amorphous indium zinc oxide with an atomic In:Zn ratio of 1:2, Zn atom (bonded to 4 O; 2.64 Å from the defect) at interstitial H (charge +1; as a hydroxyl; nearest metals Zn at 2.4 Å, Zn at 2.5 Å, Zn at 2.5 Å, In at 2.6 Å and Zn at 2.6 Å); LAK on r2SCAN geometries (remark: such values missed their lab check; a learned potential made the glass); ⁶⁷Zn quadrupolar coupling constant C_Q: 24.9 MHz
amorphous Ga-Zn oxide (Ga:Zn = 1:5), Zn atom (bonded to 4 O at 1.91 to 2.04 Å), defect-free, quenched sample 5; HSE06 on r2SCAN geometries (remark: such values missed their lab check; a learned potential made the glass; the sign means little, as η is near 1); ⁶⁷Zn quadrupolar coupling constant C_Q: 20.1 MHz